ωB97M-V/SMD//B3LYP-D4 with 12 explicit outer waters run on aqueous half-reaction [Fe(OH)4]⁻ + e⁻ ⇌ [Fe(OH)4]²⁻ (remark: the method's mean absolute error on like measurements is 0.19 V) finished: E⁰ vs. standard hydrogen electrode = -0.38 V
r2SCAN-D4/SMD//B3LYP-D4 with no outer waters run on the aqueous half-reaction [SnCl2(OH)2(H2O)2] + 2 H⁺ + 2 e⁻ ⇌ [SnCl2(H2O)2] + 2 H2O (remark: the same calculation in ωB97M-V/SMD missed its lab check; the method's mean absolute error on like measurements is 0.26 V) finished: E⁰ vs. standard hydrogen electrode = 0.35 V
PBE0-D3(BJ)/SMD//B3LYP-D4 with 12 explicit outer waters run on aqueous half-reaction [Pd(OH)3(H2O)3]⁺ + 2 H⁺ + 2 e⁻ ⇌ [Pd(OH)(H2O)3]⁺ + 2 H2O (remark: the method's mean absolute error on like measurements is 0.19 V) finished: E⁰ vs. standard hydrogen electrode = 1.56 V
PBE0-D3(BJ)/SMD//B3LYP-D4 with 12 explicit outer waters run on aqueous half-reaction [Mn(OH)4(H2O)2]⁻ + e⁻ ⇌ [Mn(OH)4]²⁻ + 2 H2O (remark: the method's mean absolute error on like measurements is 0.19 V) finished: E⁰ vs. standard hydrogen electrode = -0.13 V
ωB97M-V/SMD//B3LYP-D4 with no outer waters and a literature proton hydration energy run on the aqueous half-reaction [Ru(H2PO4)(H2O)5]²⁺ + e⁻ ⇌ [Ru(H2PO4)(H2O)5]⁺, ligand, in any protonation state: phosphate (remark: this method missed its lab check; the method's mean absolute error on like measurements is 0.49 V) finished: E⁰ vs. standard hydrogen electrode = 0.77 V
LC-ωPBE-D3(BJ)/SMD//B3LYP-D4 with no outer waters run on aqueous half-reaction [Cu(OH)(H2O)5]²⁺ + H⁺ + e⁻ ⇌ [Cu(H2O)6]²⁺ (remark: the same calculation in ωB97M-V/SMD missed its lab check; the method's mean absolute error on like measurements is 0.44 V; a ligand is largely a radical, so the oxidation state is only formal) finished: E⁰ vs. standard hydrogen electrode = 2.80 V
r2SCAN-D4/SMD//B3LYP-D4 with 12 explicit outer waters run on the aqueous half-reaction [Co(CH2N5)(H2O)5]²⁺ + e⁻ ⇌ [Co(CH2N5)(H2O)5]⁺, ligand, in any protonation state: 5-aminotetrazolate (remark: the method's mean absolute error on like measurements is 0.30 V; a ligand is largely a radical, so the oxidation state is only formal) finished: E⁰ vs. standard hydrogen electrode = 1.42 V
PBE0-D3(BJ)/SMD//B3LYP-D4 with no outer waters and a literature proton hydration energy run on [Fe(C3H2O4)(H2O)4]⁺(aq)/[Fe(C3H2O4)(H2O)4](aq) half-cell, ligand, in any protonation state: malonate (remark: the same calculation in ωB97M-V/SMD missed its lab check; the method's mean absolute error on like measurements is 0.38 V) finished: E⁰ vs. standard hydrogen electrode = 0.73 V